Simulation summary

Within PBEsol ΔSCF on r2SCAN+rVV10 geometries, a C atom (in C6H14NSi; bonded to 3 H and Si; one of 2 alike) of the adsorbed product of the step O-H* + SiMe3(NC4H8) → O-SiMe2(NC4H8)* + CH4 on a-SiO2 (4.1 OH/nm²) (surface coverage 0.69 nm⁻²) (remark: not checked against measurements; one small patch, and a learned potential made the glass; the surface is metastable, as it has a lower form; the product may have lower forms) is found to have a core-level C 1s binding-energy shift (relative to C bonded to 3 H and Si in gaseous SiMe3(NC4H8)) of 0.25 eV.